Relaxed structures from a DFT study of N on O's site next to Zr on Al's site in Al2O3 (R-3c)

They can include metastable forms and reference structures, such as a clean host or a free molecule. Learned potentials proposed many of the starting structures, and made any amorphous part.

A periodic cell (Al75NO113Zr), relaxed in DD-r2SCAN (32.2% exact exchange):
190
Lattice="4.7188 10.8976 -4.2966 7.0782 -9.5354 -4.2966 -11.797 -1.3622 -4.2966" pbc="T T T"
O -0.726 -1.473 -11.814
O 1.633 0.112 -11.816
O -0.906 1.362 -11.825
Al -0.001 -0.002 -10.981
Al 0.007 -2.725 -10.5
Al -2.358 1.362 -10.502
Al 2.36 1.361 -10.501
O -1.631 -5.323 -9.659
O -3.802 -4.08 -9.662
O 0.916 -4.088 -9.663
O -1.63 -2.831 -9.669
O 3.082 -2.836 -9.67
O -3.979 -1.253 -9.681
O 0.724 -1.253 -9.673
O 5.441 -1.25 -9.67
O -1.442 -0.001 -9.674
O 3.274 0 -9.672
O -3.984 1.254 -9.667
O 0.722 1.251 -9.674
O 5.439 1.253 -9.666
O -1.633 2.835 -9.674
O 3.082 2.834 -9.671
O -3.802 4.076 -9.663
O 0.915 4.084 -9.671
O -1.638 5.337 -9.663
Al -4.723 -5.436 -8.819
Al 0.007 -5.448 -8.825
Al -2.356 -1.362 -8.834
Al 2.36 -1.363 -8.841
Al 7.076 -1.356 -8.832
Al -4.71 2.716 -8.825
Al -0.001 2.722 -8.84
Al 4.719 2.727 -8.834
Al -2.356 6.81 -8.827
Al -2.353 -4.089 -8.353
Al 2.358 -4.086 -8.355
Al -4.714 -0.006 -8.351
Al -0.004 -0.001 -8.362
Al 4.718 -0.001 -8.356
Al 9.438 0.003 -8.355
Al -2.356 4.09 -8.354
Al 2.36 4.087 -8.358
Al -4.714 -8.163 -8.34
Al -4.726 8.17 -8.34
O -0.915 -9.537 -7.517
O -3.082 -8.287 -7.519
O -5.444 -6.704 -7.509
O -0.718 -6.704 -7.52
O -3.269 -5.45 -7.516
O 1.449 -5.449 -7.517
O -5.44 -4.213 -7.515
O -0.718 -4.201 -7.518
O 3.988 -4.192 -7.516
O -3.063 -2.625 -7.515
O 1.632 -2.619 -7.523
O 6.353 -2.608 -7.52
O -5.548 -1.42 -7.537
O -0.91 -1.362 -7.521
O 3.806 -1.375 -7.538
O 8.523 -1.349 -7.521
O -3.076 -0.114 -7.523
O 1.636 -0.12 -7.541
O 6.356 -0.11 -7.526
O -5.392 1.492 -7.51
O -0.739 1.476 -7.542
O 3.993 1.477 -7.527
O 8.719 1.476 -7.522
O -3.256 2.735 -7.513
O 1.437 2.723 -7.535
O 6.167 2.724 -7.524
O -5.435 3.98 -7.515
O -0.722 3.981 -7.521
O 4.002 3.984 -7.533
O 8.718 3.974 -7.52
O -7.795 5.563 -7.516
O -3.08 5.559 -7.516
O 1.636 5.557 -7.521
O -5.631 6.807 -7.507
O -0.915 6.811 -7.519
O -3.083 8.063 -7.518
Al -7.077 -6.817 -6.679
Al -2.356 -6.811 -6.684
Al 2.359 -6.809 -6.677
Al -4.698 -2.748 -6.681
Al -0.004 -2.73 -6.684
Al 4.72 -2.72 -6.683
Al 9.442 -2.694 -6.681
Al -7.028 1.386 -6.67
Al -2.362 1.359 -6.69
Al 2.347 1.355 -6.716
Al 7.084 1.362 -6.684
Al -4.714 5.45 -6.679
Al 4.716 5.448 -6.685
Al -0.002 5.454 -6.684
Al -2.356 9.535 -6.682
Al 2.355 -9.528 -6.201
Al -4.72 -5.457 -6.204
Al 0.001 -5.452 -6.206
Al 4.699 -5.433 -6.204
Al -2.368 -1.373 -6.216
Al 2.36 -1.382 -6.228
Al 7.083 -1.36 -6.209
Al -7.041 -1.346 -6.203
Al -4.699 2.731 -6.204
Al -0.014 2.728 -6.227
Al 4.728 2.726 -6.215
Al -9.447 2.77 -6.182
Al -2.36 6.813 -6.207
Al 2.354 6.826 -6.217
Al 7.076 6.779 -6.203
O 0.848 1.314 -5.45
O 3.085 -8.061 -5.365
O 0.915 -6.811 -5.371
O 5.625 -6.806 -5.368
O -1.637 -5.561 -5.374
O 3.077 -5.56 -5.367
O -8.718 -4.004 -5.358
O -3.995 -3.985 -5.371
O 0.721 -3.984 -5.368
O 5.438 -3.978 -5.366
O -6.159 -2.728 -5.365
O -1.447 -2.731 -5.376
O 3.269 -2.735 -5.375
O -8.722 -1.49 -5.367
O -3.987 -1.479 -5.359
O 0.718 -1.488 -5.378
O 5.451 -1.486 -5.377
O -1.661 0.104 -5.38
O 3.122 0.077 -5.441
O -8.538 1.375 -5.369
O -3.797 1.369 -5.363
O 5.664 1.359 -5.4
O -6.346 2.621 -5.371
O -1.635 2.618 -5.367
O 3.057 2.691 -5.434
O -3.992 4.201 -5.366
O 0.714 4.208 -5.375
O 5.441 4.193 -5.363
O -1.449 5.454 -5.368
O 3.28 5.48 -5.382
O 0.718 6.709 -5.378
O 5.444 6.693 -5.365
O 3.077 8.286 -5.368
O 0.912 9.541 -5.371
O 7.787 -5.544 -5.341
O -6.324 0.117 -5.312
Al -0.058 -0.042 -4.566
Al 2.352 4.179 -4.554
Al 4.716 -8.173 -4.527
Al -2.361 -4.091 -4.539
Al 2.355 -4.092 -4.53
Al -9.429 -0.004 -4.524
Al -4.701 0 -4.519
Al 4.777 -0.013 -4.53
Al -2.36 4.093 -4.532
Al 4.712 8.161 -4.524
Al 2.36 -6.816 -4.057
Al -4.723 -2.723 -4.059
Al -0.005 -2.737 -4.057
Al 4.716 -2.739 -4.057
Al -7.066 1.355 -4.053
Al -2.36 1.372 -4.061
Al -0.01 5.464 -4.056
Al 4.732 5.452 -4.055
Zr 2.4 1.366 -3.875
O 1.635 -5.354 -3.217
O -0.918 -4.089 -3.226
O 3.802 -4.103 -3.221
O 1.63 -2.871 -3.213
O -3.091 -2.841 -3.222
O -5.433 -1.254 -3.208
O -0.774 -1.274 -3.235
O 3.995 -1.298 -3.218
O 1.357 -0.186 -3.19
O -3.271 0.01 -3.217
N 4.17 1.241 -3.206
O -5.435 1.258 -3.204
O -0.702 1.25 -3.233
O -3.08 2.838 -3.216
O 1.535 3.019 -3.183
O -0.935 4.107 -3.215
O 3.789 4.108 -3.222
O 1.636 5.404 -3.232
Al -2.384 -1.367 -2.387
Al 2.383 -1.444 -2.345
Al -0.065 2.755 -2.349
Al -0.022 -0.043 -1.897
O -1.642 -0.108 -1.073
O 0.741 1.466 -1.113
O 0.905 -1.387 -1.047

A periodic cell (Al75NO113Zr, charge -1, net moment 1 μB), relaxed in DD-r2SCAN (32.2% exact exchange):
190
Lattice="4.7188 10.8976 -4.2966 7.0782 -9.5354 -4.2966 -11.797 -1.3622 -4.2966" pbc="T T T"
O -0.755 -1.476 -11.867
O 1.635 0.117 -11.806
O -0.926 1.37 -11.827
Al -0.047 0.004 -10.981
Al -0.055 -2.753 -10.527
Al -2.381 1.384 -10.501
Al 2.346 1.412 -10.524
O -1.643 -5.343 -9.671
O -3.817 -4.098 -9.67
O 0.911 -4.093 -9.67
O 3.195 -3.048 -9.699
O -1.679 -2.854 -9.676
O 5.447 -1.251 -9.669
O -3.999 -1.248 -9.663
O 0.454 -1.242 -9.744
O -1.521 0.05 -9.651
O 3.438 0.241 -9.737
O -4.012 1.262 -9.667
O 0.701 1.275 -9.701
O 5.535 1.295 -9.655
O -1.641 2.85 -9.672
O 3.086 2.872 -9.675
O -3.81 4.086 -9.67
O 0.91 4.094 -9.67
O -1.636 5.342 -9.676
Zr 2.363 -1.337 -8.924
Al -4.723 -5.452 -8.828
Al -0.012 -5.446 -8.828
Al -2.364 -1.356 -8.833
Al 7.079 -1.369 -8.826
Al -4.725 2.728 -8.831
Al 0.003 2.724 -8.831
Al 4.729 2.727 -8.832
Al -2.365 6.802 -8.835
Al -4.717 -8.172 -8.359
Al -2.37 -4.084 -8.356
Al -4.723 -0.001 -8.353
Al 9.42 0.002 -8.368
Al -2.354 4.074 -8.364
Al 2.363 4.087 -8.357
Al 2.366 -4.159 -8.327
Al -0.032 0.011 -8.311
Al 4.763 0.038 -8.342
Al -4.722 8.178 -8.344
O -0.897 -9.505 -7.575
O -3.069 5.541 -7.551
O -3.079 -8.266 -7.529
O -5.441 -6.702 -7.521
O -0.727 -6.699 -7.523
O 1.435 -5.491 -7.514
O -3.279 -5.446 -7.521
O -5.446 -4.203 -7.508
O -0.738 -4.208 -7.516
O 4.014 -4.219 -7.507
O -3.105 -2.623 -7.521
O 6.37 -2.624 -7.513
O -5.634 -1.36 -7.508
O -0.96 -1.386 -7.511
O 8.522 -1.367 -7.524
O -3.101 -0.111 -7.506
N 1.586 -0.121 -7.456
O 6.389 -0.102 -7.515
O -5.448 1.471 -7.517
O -0.754 1.502 -7.517
O 4.029 1.503 -7.509
O 8.707 1.482 -7.528
O -3.281 2.719 -7.524
O 1.441 2.745 -7.516
O 6.178 2.743 -7.506
O -5.447 3.969 -7.522
O -0.723 3.982 -7.522
O 3.999 3.99 -7.521
O 8.714 3.987 -7.518
O -7.814 5.554 -7.522
O 1.64 5.56 -7.521
O -5.628 6.813 -7.493
O -0.905 6.803 -7.52
O -3.087 8.066 -7.489
O 1.619 -2.781 -7.421
O 3.953 -1.322 -7.427
Al -7.077 -6.803 -6.684
Al -2.358 -6.794 -6.682
Al 2.365 -6.823 -6.675
Al -4.725 -2.727 -6.681
Al -0.008 -2.736 -6.665
Al 4.737 -2.729 -6.658
Al 9.416 -2.733 -6.682
Al 2.348 1.339 -6.7
Al -7.087 1.362 -6.686
Al -2.368 1.362 -6.68
Al 7.082 1.373 -6.678
Al -4.701 5.411 -6.685
Al 0.016 5.432 -6.683
Al 4.719 5.45 -6.682
Al -2.333 9.588 -6.698
Al 2.397 -9.525 -6.208
Al 0 -5.454 -6.2
Al 4.721 -5.454 -6.206
Al -4.721 -5.448 -6.208
Al -7.079 -1.359 -6.203
Al -2.364 -1.369 -6.21
Al 7.079 -1.358 -6.201
Al 2.345 -1.335 -6.203
Al -9.441 2.723 -6.212
Al -4.726 2.695 -6.207
Al 0.004 2.715 -6.204
Al 4.715 2.724 -6.207
Al -2.305 6.786 -6.229
Al 2.359 6.807 -6.209
Al 7.076 6.812 -6.205
O 3.102 -8.05 -5.374
O 0.92 -6.811 -5.366
O 5.637 -6.809 -5.369
O 3.082 -5.554 -5.367
O 7.801 -5.558 -5.371
O -1.642 -5.549 -5.372
O -8.719 -3.976 -5.359
O -4.001 -3.979 -5.367
O 5.443 -3.984 -5.364
O -6.17 -2.725 -5.359
O -1.46 -2.732 -5.364
O -8.713 -1.475 -5.364
O -3.998 -1.479 -5.368
O -6.346 0.113 -5.378
O -1.634 0.105 -5.369
O -3.802 1.346 -5.371
O -8.525 1.369 -5.386
O 5.635 1.363 -5.363
O -6.365 2.613 -5.375
O -1.637 2.609 -5.366
O 3.086 2.618 -5.37
O -4.004 4.117 -5.354
O 0.732 4.194 -5.372
O 5.436 4.201 -5.368
O -1.419 5.427 -5.375
O 3.271 5.449 -5.369
O 0.726 6.698 -5.373
O 5.439 6.706 -5.361
O 3.078 8.276 -5.384
O 0.922 9.527 -5.376
O 0.7 -4.007 -5.328
O 3.282 -2.717 -5.35
O 0.709 -1.509 -5.324
O 5.475 -1.481 -5.327
O 3.097 0.117 -5.317
O 0.902 1.394 -5.317
Al 4.725 -8.17 -4.532
Al -2.362 -4.086 -4.533
Al 2.356 -4.078 -4.536
Al -9.425 0.006 -4.541
Al -4.717 -0.005 -4.535
Al 0.009 -0.005 -4.541
Al 4.723 -0.003 -4.526
Al -2.355 4.075 -4.535
Al 2.363 4.078 -4.538
Al 4.707 8.184 -4.54
Al 2.361 -6.803 -4.054
Al -4.717 -2.727 -4.062
Al -7.067 1.378 -4.073
Al -2.351 1.356 -4.058
Al 2.362 1.358 -4.064
Al 0.003 5.44 -4.061
Al 4.714 5.449 -4.063
Al -0.001 -2.729 -4.048
Al 4.716 -2.72 -4.049
O 1.639 -5.336 -3.211
O -0.919 -4.086 -3.211
O 3.805 -4.084 -3.216
O -3.086 -2.837 -3.224
O 1.637 -2.838 -3.204
O -5.428 -1.25 -3.229
O -0.725 -1.256 -3.212
O 4.001 -1.255 -3.199
O -3.265 -0.005 -3.223
O 1.445 -0.002 -3.208
O -0.725 1.247 -3.212
O -5.428 1.252 -3.233
O 3.997 1.255 -3.208
O -3.075 2.823 -3.213
O 1.643 2.837 -3.214
O -0.904 4.077 -3.223
O 3.806 4.09 -3.226
O 1.636 5.334 -3.225
Al -2.353 -1.371 -2.389
Al 2.359 -1.361 -2.379
Al 0.005 2.719 -2.388
Al -0.001 0 -1.912
O 0.915 -1.361 -1.067
O -1.642 -0.107 -1.082
O 0.726 1.472 -1.07

A periodic cell (Al75NO113Zr, charge +1, net moment 1 μB), relaxed in r2SCAN:
190
Lattice="4.7594 10.9914 -4.332 7.1392 -9.6175 -4.332 -11.8986 -1.3739 -4.332" pbc="T T T"
O -0.727 -1.479 -11.914
O 1.651 0.114 -11.908
O -0.923 1.377 -11.905
Al -0.001 0.002 -11.073
Al 0.008 -2.741 -10.583
Al -2.377 1.374 -10.588
Al 2.378 1.372 -10.589
O -4.021 -1.268 -9.751
O 3.303 -0.002 -9.755
O -4.029 1.258 -9.751
O 5.493 1.26 -9.764
O -1.655 -5.368 -9.735
O -3.842 -4.109 -9.73
O 0.921 -4.122 -9.744
O -1.647 -2.853 -9.745
O 3.103 -2.856 -9.744
O 0.729 -1.258 -9.747
O 5.495 -1.26 -9.749
O -1.457 0.001 -9.747
O 0.731 1.268 -9.739
O -1.654 2.857 -9.748
O 3.106 2.86 -9.743
O -3.836 4.115 -9.745
O 0.924 4.123 -9.735
O -1.654 5.385 -9.739
Al -4.771 -5.483 -8.888
Al 0.001 -5.492 -8.9
Al -2.378 -1.373 -8.906
Al 2.379 -1.373 -8.91
Al 7.145 -1.364 -8.905
Al -4.749 2.736 -8.904
Al 4.76 2.734 -8.933
Al -0.008 2.752 -8.92
Al -2.378 6.872 -8.903
Al -4.763 -8.236 -8.394
Al -2.385 -4.117 -8.408
Al 2.376 -4.124 -8.414
Al -4.758 -0.005 -8.425
Al -0.006 -0.007 -8.431
Al 4.769 -0.017 -8.438
Al 9.525 0.005 -8.426
Al -2.39 4.122 -8.424
Al 2.381 4.121 -8.432
Al -4.758 8.248 -8.415
O -0.926 -9.609 -7.589
O -3.109 -8.353 -7.574
O -5.492 -6.755 -7.562
O -0.736 -6.76 -7.583
O -3.304 -5.491 -7.567
O 1.453 -5.497 -7.576
O -5.492 -4.233 -7.572
O -0.733 -4.236 -7.576
O 4.026 -4.233 -7.572
O -3.111 -2.636 -7.576
O 1.645 -2.641 -7.579
O 6.392 -2.617 -7.569
O -5.679 -1.377 -7.583
O -0.925 -1.374 -7.585
O 3.833 -1.379 -7.586
O 8.598 -1.369 -7.585
O -3.114 -0.116 -7.585
O 1.645 -0.124 -7.59
O 6.417 -0.112 -7.587
O -5.492 1.486 -7.586
O -0.738 1.477 -7.584
O 4.05 1.47 -7.62
O 8.798 1.484 -7.584
O -3.303 2.741 -7.582
O 6.233 2.739 -7.591
O -5.451 4.019 -7.569
O -0.74 4.003 -7.593
O 8.789 4.008 -7.58
O -7.862 5.623 -7.575
O -3.105 5.612 -7.577
O -5.676 6.875 -7.572
O -0.925 6.879 -7.58
O -3.108 8.137 -7.58
O 1.471 2.752 -7.548
O 4.023 4.017 -7.549
O 1.652 5.59 -7.538
Al 2.402 1.325 -6.782
Al -0.044 5.505 -6.752
Al 4.794 5.53 -6.764
Al -7.14 -6.875 -6.736
Al -2.382 -6.867 -6.741
Al 2.378 -6.871 -6.742
Al -4.761 -2.747 -6.74
Al -0.009 -2.749 -6.743
Al 4.745 -2.744 -6.728
Al 9.521 -2.713 -6.718
Al -7.133 1.37 -6.729
Al -2.404 1.361 -6.742
Al 7.166 1.354 -6.744
Al -4.745 5.509 -6.725
Al -2.379 9.625 -6.75
Al 2.38 -9.616 -6.263
Al 0.001 -5.494 -6.254
Al -7.142 -1.381 -6.256
Al -2.385 -1.377 -6.26
Al 2.369 -1.407 -6.261
Al -0.057 2.694 -6.294
Al 4.847 2.718 -6.312
Al -2.393 6.886 -6.253
Al 2.364 6.946 -6.296
Al 7.166 6.874 -6.254
Al -4.765 -5.495 -6.246
Al 4.746 -5.488 -6.248
Al 7.135 -1.374 -6.25
Al -9.556 2.793 -6.201
Al -4.759 2.75 -6.249
O 3.227 2.465 -5.479
O 3.107 -8.133 -5.417
O 0.915 -6.872 -5.411
O 5.667 -6.866 -5.403
O -1.651 -5.611 -5.407
O 3.102 -5.61 -5.413
O 7.847 -5.598 -5.375
O -8.782 -4.006 -5.412
O -4.03 -4.015 -5.403
O 0.728 -4.011 -5.415
O 5.484 -4.009 -5.407
O 3.299 -2.759 -5.413
O -6.217 -2.748 -5.414
O -1.462 -2.746 -5.423
O -8.794 -1.482 -5.416
O -4.034 -1.486 -5.417
O 0.719 -1.487 -5.419
O 5.489 -1.492 -5.412
O -6.423 0.114 -5.416
O -1.66 0.109 -5.421
O 3.11 0.05 -5.416
O -8.625 1.38 -5.444
O -3.85 1.368 -5.418
O 0.933 1.37 -5.417
O 5.706 1.354 -5.427
O -6.41 2.634 -5.402
O -1.674 2.624 -5.417
O -4.034 4.234 -5.407
O 0.561 4.209 -5.419
O 5.477 4.238 -5.412
O -1.49 5.519 -5.402
O 3.392 5.668 -5.438
O 0.732 6.741 -5.406
O 5.536 6.78 -5.403
O 3.112 8.379 -5.42
O 0.923 9.618 -5.422
Zr 2.423 4.099 -4.715
Al 4.756 -8.244 -4.57
Al -2.372 -4.117 -4.59
Al 2.377 -4.125 -4.572
Al -9.527 -0.002 -4.572
Al -4.768 -0.003 -4.578
Al -0.023 -0.008 -4.571
Al 4.779 -0.015 -4.577
Al -2.393 4.116 -4.571
Al 4.764 8.262 -4.572
Al 2.389 -6.872 -4.099
Al 4.756 -2.752 -4.082
Al -4.764 -2.742 -4.097
Al 0.005 -2.741 -4.099
Al 2.391 1.232 -4.097
Al -7.133 1.378 -4.082
Al -2.393 1.372 -4.092
Al -0.073 5.532 -4.056
Al 4.851 5.563 -4.063
O 1.663 -5.389 -3.252
O -0.921 -4.109 -3.27
O -3.112 -2.85 -3.252
O -5.491 -1.261 -3.257
O -0.739 -1.267 -3.253
O -3.31 0.002 -3.254
O 4.041 1.25 -3.258
O 3.84 -4.126 -3.243
O 1.653 -2.869 -3.249
O 4.03 -1.268 -3.243
O 1.442 -0.055 -3.247
O -0.749 1.246 -3.245
O -5.49 1.263 -3.248
N 1.664 2.756 -3.18
O -3.114 2.859 -3.248
O -0.931 4.119 -3.236
O 3.915 4.189 -3.205
O 1.596 5.428 -3.201
Al 2.382 -1.396 -2.395
Al -2.382 -1.349 -2.411
Al -0.055 2.721 -2.356
Al -0.002 -0.013 -1.921
O 0.925 -1.374 -1.077
O -1.653 -0.104 -1.084
O 0.711 1.472 -1.059

A periodic cell (Al75NO113Zr), relaxed in r2SCAN:
190
Lattice="4.7594 10.9914 -4.332 7.1392 -9.6175 -4.332 -11.8986 -1.3739 -4.332" pbc="T T T"
O -0.732 -1.486 -11.911
O 1.648 0.113 -11.913
O -0.914 1.374 -11.923
Al -0.001 -0.002 -11.073
Al 0.007 -2.748 -10.585
Al -2.378 1.374 -10.586
Al 2.38 1.373 -10.586
O -4.014 -1.264 -9.76
O 0.73 -1.263 -9.753
O -1.454 -0.001 -9.754
O 3.302 0 -9.751
O 0.729 1.262 -9.753
O -1.648 2.86 -9.753
O 3.109 2.859 -9.751
O 0.923 4.119 -9.75
O -1.645 -5.369 -9.739
O -3.835 -4.115 -9.741
O 0.924 -4.124 -9.743
O -1.644 -2.856 -9.748
O 3.108 -2.86 -9.75
O 5.488 -1.261 -9.749
O -4.018 1.265 -9.747
O 5.486 1.264 -9.746
O -3.834 4.111 -9.742
O -1.652 5.383 -9.743
Al -4.764 -5.483 -8.894
Al 0.007 -5.496 -8.9
Al -2.376 -1.374 -8.909
Al 2.38 -1.374 -8.915
Al 7.137 -1.367 -8.907
Al -4.751 2.74 -8.899
Al -0.001 2.745 -8.915
Al 4.759 2.751 -8.909
Al -2.376 6.869 -8.902
Al -4.754 -8.234 -8.406
Al -2.374 -4.124 -8.42
Al 2.378 -4.121 -8.421
Al -4.754 -0.007 -8.418
Al -0.004 0 -8.428
Al 4.758 0 -8.422
Al 9.519 0.003 -8.422
Al -2.376 4.125 -8.421
Al 2.38 4.121 -8.425
Al -4.766 8.241 -8.406
O -0.924 -9.619 -7.579
O -3.109 -8.358 -7.581
O -5.491 -6.762 -7.571
O -0.725 -6.762 -7.583
O -3.297 -5.497 -7.578
O 1.461 -5.497 -7.579
O -5.486 -4.249 -7.577
O -0.724 -4.238 -7.58
O 4.023 -4.228 -7.577
O -3.089 -2.647 -7.577
O 1.647 -2.641 -7.584
O 6.408 -2.63 -7.582
O -5.597 -1.431 -7.598
O -0.918 -1.374 -7.583
O 3.839 -1.387 -7.599
O 8.596 -1.361 -7.583
O -3.102 -0.115 -7.585
O 1.65 -0.121 -7.603
O 6.411 -0.111 -7.587
O -5.44 1.504 -7.572
O -0.746 1.489 -7.605
O 4.027 1.49 -7.588
O 8.794 1.489 -7.584
O 1.449 2.747 -7.597
O 6.22 2.748 -7.585
O -3.285 2.758 -7.575
O -5.482 4.015 -7.577
O -0.728 4.015 -7.583
O 4.036 4.018 -7.595
O 8.793 4.009 -7.582
O -7.862 5.611 -7.578
O -3.106 5.607 -7.578
O 1.65 5.605 -7.583
O -5.679 6.866 -7.569
O -0.924 6.87 -7.581
O -3.11 8.132 -7.58
Al 2.367 1.366 -6.768
Al -7.138 -6.875 -6.736
Al -2.376 -6.87 -6.741
Al 2.38 -6.868 -6.734
Al -4.739 -2.772 -6.738
Al -0.004 -2.753 -6.741
Al 4.76 -2.743 -6.74
Al 9.523 -2.718 -6.739
Al -7.09 1.397 -6.728
Al -2.382 1.371 -6.748
Al 7.144 1.373 -6.74
Al -4.755 5.496 -6.736
Al -0.001 5.501 -6.741
Al 4.756 5.495 -6.743
Al -2.376 9.617 -6.739
Al -4.761 -5.504 -6.253
Al 0.001 -5.499 -6.255
Al 4.74 -5.479 -6.254
Al -7.102 -1.358 -6.253
Al -2.388 -1.384 -6.265
Al 2.38 -1.394 -6.277
Al 7.144 -1.371 -6.258
Al 4.768 2.749 -6.265
Al -4.74 2.754 -6.253
Al -0.014 2.752 -6.276
Al 7.137 6.838 -6.252
Al -2.38 6.872 -6.255
Al 2.374 6.884 -6.266
Al 2.375 -9.61 -6.25
Al -9.528 2.794 -6.231
O 3.148 0.078 -5.485
O 0.856 1.327 -5.496
O 3.085 2.713 -5.478
O 3.112 -8.13 -5.409
O 0.923 -6.87 -5.416
O 5.674 -6.865 -5.412
O -1.651 -5.609 -5.418
O 3.104 -5.608 -5.411
O 7.855 -5.593 -5.385
O -8.793 -4.038 -5.402
O -4.029 -4.019 -5.415
O 0.728 -4.018 -5.412
O 5.485 -4.012 -5.41
O -6.212 -2.751 -5.409
O -1.459 -2.755 -5.421
O 3.297 -2.758 -5.419
O -8.797 -1.502 -5.411
O -4.021 -1.492 -5.403
O 0.724 -1.5 -5.422
O 5.497 -1.498 -5.421
O -6.38 0.118 -5.357
O -1.675 0.106 -5.424
O -8.612 1.386 -5.414
O -3.829 1.38 -5.407
O 5.712 1.371 -5.443
O -6.401 2.643 -5.415
O -1.649 2.64 -5.411
O -4.026 4.237 -5.41
O 0.72 4.244 -5.419
O 5.487 4.23 -5.408
O -1.461 5.501 -5.412
O 3.308 5.526 -5.426
O 0.724 6.767 -5.422
O 5.49 6.751 -5.409
O 3.104 8.357 -5.413
O 0.92 9.623 -5.415
Al 4.756 -8.243 -4.567
Al -2.381 -4.126 -4.578
Al 2.375 -4.127 -4.569
Al -9.511 -0.004 -4.564
Al -4.741 0 -4.559
Al -0.056 -0.039 -4.607
Al 4.815 -0.012 -4.569
Al -2.38 4.128 -4.571
Al 2.372 4.212 -4.594
Al 4.753 8.232 -4.563
Al 2.38 -6.875 -4.088
Al -0.005 -2.76 -4.088
Al 4.757 -2.762 -4.088
Al -4.764 -2.746 -4.091
Al -7.127 1.366 -4.084
Al -2.38 1.384 -4.093
Al -0.009 5.511 -4.088
Al 4.772 5.498 -4.086
Zr 2.421 1.379 -3.899
O -0.926 -4.124 -3.252
O -0.779 -1.284 -3.261
O -0.709 1.261 -3.259
O 1.651 5.45 -3.258
O 1.65 -5.4 -3.243
O 3.835 -4.138 -3.247
O -3.117 -2.866 -3.249
O 1.644 -2.895 -3.24
O -5.48 -1.265 -3.235
O 4.03 -1.309 -3.244
O 1.37 -0.188 -3.216
O -3.299 0.009 -3.244
N 4.207 1.249 -3.232
O -5.482 1.269 -3.231
O -3.106 2.862 -3.243
O 1.548 3.045 -3.209
O -0.943 4.142 -3.241
O 3.822 4.142 -3.249
Al 2.404 -1.456 -2.367
Al -2.404 -1.379 -2.409
Al -0.065 2.778 -2.37
Al -0.023 -0.043 -1.911
O 0.914 -1.399 -1.056
O -1.657 -0.109 -1.081
O 0.747 1.478 -1.122
